Computed values

DFT-PBEsol run on transport of a substitutional S atom with an accompanying vacancy on the Ir sublattice along the Σ3 (112)[1-10] symmetric tilt grain boundary of CsCl-prototype IrAl (remark: not checked against measurements) finished: segregation energy relative to the same defect in bulk IrAl (negative = favourable) = -1.02 eV
DD-PBE0 on HSE06 geometries run on ordered Hf0.5Zr0.5O2 [Pc], (Mg_Hf–Ta_Hf) defect complex, polar orthorhombic phase, Hf and Zr in alternate (001) planes, charge 0, spin 1/2, about C1 symmetry, nucleus: Ta with 7 O at 1.87 to 2.26 Å, part of the defect, 3.76 Å from the atom with the most spin finished: site spin magnetisation (Voronoi-cell integration) = 0.000 electrons
r²SCAN on r²SCAN+rVV10 geometries run on clean β-Ga2O3(010) slab, surface O atom (bonded to H and 2 Ga; 0.1 Å below the adsorbate-free surface's top heavy atom) beside reacted H2S (split into SH (on Ga) and H (on O)), adsorption density 0.73 nm⁻² (remark: the surface is metastable, as it has a lower form; other products may be lower) finished: ground-state Bader charge of O = -1.29 e, net Bader charge of the core-ionized oxygen atom, core-hole charge included = -0.80 e
LAK on r²SCAN geometries run on amorphous In-Ga-Zn oxide (In:Ga:Zn = 2:3:1), In atom (with a share of the trapped electrons; neighbours O at 2.18, 2.25, 2.25, 2.37 and 2.42 Å; nearest metal Ga at 2.65 Å; 5.7 Å from the defect) at interstitial H (charge -1; as a hydroxyl; nearest metals Ga at 2.3 Å, Ga at 2.4 Å, In at 2.7 Å, In at 2.8 Å and In at 3.0 Å) (remark: such values missed their lab check, which had only other elements; a learned potential made the glass; metals trap two of the electrons, and in HSE06 such forms are almost never as stable as charge +1; includes a lasting rearrangement of the glass) finished: ¹¹⁵In quadrupolar coupling constant C_Q = -234 MHz, EFG asymmetry parameter η = 0.42
r²SCAN+rVV10 run on amorphous HfO2 with 6.7 OH per nm², reaction O-H* + Si2Cl6 → O-Si(SiCl3)Cl2* + HCl (first ligand exchange; SiCl3 = trichlorosilyl), 1.19 nm² cell (remark: one patch of a glass that a learned potential made; other bonds change too) finished: ΔZPE (separated reactants → separated products) = -0.11 eV
transition-state theory with Eckart tunneling on ωB97M-V//ωB97X-D3(BJ) run on vapor-phase ligand metathesis of MoF6 with GeH4 giving MoHF5 and GeH3F (remark: not checked against measurements) finished: log10 of the reaction efficiency k/k_coll at 100 °C in the high-pressure limit = -19.5, log10 of the reaction efficiency k/k_coll at 200 °C in the high-pressure limit = -16.1, log10 of the reaction efficiency k/k_coll at 300 °C in the high-pressure limit = -13.9, log10 of the reaction efficiency k/k_coll at 400 °C in the high-pressure limit = -12.3
DFT-HSE06 run on wurtzite AlN [P63mc], (S_N–Zn_Al) defect complex, charge +1, spin 1/2, about Cs symmetry, nucleus: Al with 4 N at 1.89 Å, 2.87 Å from the atom with the most spin finished: ²⁷Al quadrupolar coupling constant = 1.03 MHz, EFG asymmetry parameter η = 0.22, site spin magnetisation (Voronoi-cell integration) = -0.003 electrons, net s-electron spin within the atom's projector augmented-wave sphere = 0.001 electrons, PAW-sphere p spin population of the atom = -0.001 electrons, d-orbital spin population in the atom's PAW sphere = -0.001 electrons
r²SCAN+rVV10 run on HfCp(NMe2)3 adsorbed on bare β-Si3N4(0001), undissociated, 0.67 molecules/nm² (remark: not checked against measurements; partly dissociated, with a bond stretched by over 18%; the surface is metastable, as it has a lower form; at best metastable, as a reacted form is lower in r2SCAN+rVV10) finished: adsorption energy (negative if bound) = -5.89 eV
DFT-r2SCAN run on amorphous InGaZnO4, O atom (bonded to 2 Ga and 1 Zn; to 1 In, 2 Ga and 1 Zn without the defect; 2.75 Å from the defect) at an O vacancy holding one H (charge -1; as H on metal; the missing O was bonded to 1 In, 1 Ga and 1 Zn; nearest metals Zn at 1.7 Å, In at 1.9 Å, Ga at 2.3 Å, Ga at 2.6 Å and Ga at 3.1 Å) (remark: not checked against measurements; a learned potential made the glass; it may ionize in a larger cell; metals trap two of the electrons, and in HSE06 such forms are almost never as stable as charge +1; without the cell's charged background, about 0.2 eV higher per unit of positive charge; with the core hole its sign may differ) finished: initial-state contribution to the O 1s binding energy shift from the average over O atoms in the defect-free film = -0.13 eV, O 1s binding energy shift without final-state effects, relative to the same atom in the absence of the defect = 0.05 eV
r²SCAN+rVV10 run on wz-ZnO with a cation-site Be concentration of 8.33%, uniform switching path through layered-hexagonal, (0001) film, ε_biax = 0%, one quasirandom Zn44Be4O48 cell finished: VTS per cation = 21.50 Å3, c/a ratio at the transition state = 1.547, theoretical energy band gap (at the transition state) = 1.6 eV
DFT-HSE06 run on oxygen-vacancy–hydrogen complex near the interface of an amorphous Hf0.5Zr0.5O2 film on amorphous SiO2, 0.3 Å into the a-Hf0.5Zr0.5O2 from interface 1 (remark: one site in one model; the passivant doesn't stay bonded at the defect) finished: total spin magnetic moment (q = +2) = 1 μ_B, shortest bond length of the H atom, to O, charge state +2 = 0.969 Å, intrinsic atomic orbital charge, H atom, q = +2 = 0.40 e, largest atomic Hirshfeld spin population, on Hf, charge state +2 = 0.34 μ_B
ωB97M-V/SMD//B3LYP-D4 run on first intermediate in the aqueous cleavage of the Si-O bond of Si(OH)2-O in the ring Si(OH)2O(SiH2O)4 (a cluster model of SiO2) by HF with H3PO4, 3 further explicit waters, etchant at 1 mol/L, its parts already together, associative path; at this point: adduct finished: Si–O(leaving group) Wiberg bond index = 0.48, net atomic charge of the silicon centre from intrinsic atomic orbitals = 1.92 e, leaving O atom charge (IAO) = -0.98 e, new-bond Si–F Wiberg index = 0.51
rev-vdW-DF2//r²SCAN+rVV10 run on Ge(110), with one H on each top Ge atom, after replacing 4.4 H per nm² by Br, removal of one surface atom as GeBr4(g), 1.36 nm² cell (remark: not checked against measurements; an upper bound) finished: removal energy at the easiest site found, with any ligands taken from the surface = 4.54 eV
BEEF-vdW on rescaled rev-vdW-DF2 geometries run on interstitial nitrogen just below the silicon-terminated (111) surface of NiSi2, most favorable subsurface site in the top 2.58 Å for the most weakly adsorbed atom at a coverage of 5.9 N atoms per nm² (3 per supercell), the rest left on the surface (remark: the same calculation in rev-vdW-DF2 missed its lab check on pure metals; the layer reconstructs the surface, and other reconstructions may be lower) finished: ΔE vs. N(ads) = 0.14 eV
r²SCAN+rVV10 run on substrate-free ZrO2 film 6 cation layers thick, cut parallel to the (001) plane of the antipolar Pbca crystal, Miller indices referred to a 10.1 × 5.3 × 5.1 Å cell, NH substituted for O, 2 per 53 Å² surface cell on each side (remark: not checked against measurements) finished: ⟨M–O⟩ bond length of 4-coordinated surface O atoms = 2.23 Å, mean Bader charge of 4-coordinate oxygen at the surface = -1.36 e
DFT-r2SCAN run on a-In-Ga-O (cation ratio In:Ga = 2:1), O atom (bonded to 4 In; 3.65 Å from the defect) at an O vacancy (charge 0; the missing O was bonded to 3 In and 1 Ga; nearest metals In at 2.0 Å, In at 2.1 Å, In at 2.1 Å, Ga at 2.3 Å and Ga at 4.0 Å) (remark: such values missed their lab check; a learned potential made the glass; it may ionize in a larger cell) finished: ¹⁷O QCC (C_Q) = -1.89 MHz, EFG asymmetry parameter η = 0.14
optB86b-vdW on r²SCAN geometries run on Ti3SiC2 [P63/mmc], Re migration by the vacancy mechanism, on Si's site, paired with a vacancy of Si (remark: not checked against measurements) finished: solute–vacancy binding enthalpy at 0 K (positive when the pair is bound) = 0.06 eV
DFT-r2SCAN run on single N atom inserted into amorphous Mo2C, one periodic cell, energetically preferred site, d(Mo) = 2.06, 2.10, 2.11, 2.13, 2.13, 2.24 Å (remark: a learned potential made the glass) finished: ω_min of the three N vibrational modes in the frozen-host approximation = 491 1/cm, N local vibrational mode (LVM) frequency (middle of three, fixed host) = 570 1/cm, highest of the three local vibrational mode (LVM) frequencies of N in the frozen host = 615 1/cm
LAK on r²SCAN geometries run on a-In-Zn-O (cation ratio In:Zn = 1:1), In atom (bonded to 6 O at 2.14 to 2.26 Å), non-defective cell, melt-quench realization 5 (remark: such values missed their lab check, which had only other elements; a learned potential made the glass) finished: ¹¹⁵In quadrupolar coupling constant C_Q = -80 MHz
RPBE-D3(0) on r²SCAN+rVV10 geometries run on one H atom on free-standing monolayer h-BN with a Stone–Wales defect, TS geometry for translocation, relaxed defect not the same on both sides, one termed the upper side (remark: the atom heals the defect) finished: net magnetic moment = 1 μ_B
rev-vdW-DF2 run on Si(100)-(2×1) surface made up of H–Si–Si–NH2 dimers with all NH2 groups on one side of the row, band of the rock of NH2 bonded to Si (3 modes per cell) at the reacting site after the step N-H* + MoO2Cl2 → N-MoO2Cl* + HCl, A_cell = 1.2 nm² (remark: not checked against measurements; the product may have lower forms) finished: infrared intensity I⊥ (per cell, field perpendicular to the surface plane) = 49 km/mol
LDA on r²SCAN+rVV10 geometries run on Zr-for-Al substitution at the (21-30) 180° domain wall of wurtzite-structure AlN, IDB* inversion domain boundary, kinks every 2½ unit cells, wall step by motion of these kinks, defect charge +1, 1 defect per 123 Å² of wall (remark: not checked against measurements; uncorrected for its images' field, which can attract the wall) finished: Eb to the domain wall (positive if attractive) = 0.094 eV, absolute energy difference between the two domains = 0.000 eV
HSE06 on r²SCAN geometries run on a-In-Zn-O (cation ratio In:Zn = 2:1), Zn atom (neighbours O at 1.94, 2.02, 2.06 and 2.10 Å; nearest metal Zn at 2.93 Å; 4.0 Å from the defect) at an O vacancy holding one H (charge 0; as H on metal; the missing O was bonded to 2 In and 2 Zn; nearest metals Zn at 1.8 Å, Zn at 2.1 Å, In at 2.5 Å, In at 2.8 Å and In at 3.1 Å) (remark: a learned potential made the glass; it may ionize in a larger cell; this form is never the stable one in HSE06) finished: s-channel spin population in the atom's projector augmented-wave sphere = 0.008 electrons, atomic p spin population (PAW sphere) = 0.014 electrons, d-projected spin population within the atomic PAW sphere = 0.009 electrons
DFT-r2SCAN run on a-Ga-Zn-O (cation ratio Ga:Zn = 2:1), 10 O atoms (those within 4 Å of the defect) at an O vacancy (charge +2; the missing O was bonded to 2 Ga and 1 Zn; nearest metals Ga at 2.3 Å, Ga at 2.5 Å, Ga at 2.6 Å, Zn at 3.1 Å and Ga at 3.4 Å) (remark: not checked against measurements; a learned potential made the glass; without the cell's charged background, about 0.2 eV higher per unit of positive charge) finished: mean initial-state ΔEB(O 1s) relative to the same atoms with no defect = 0.05 eV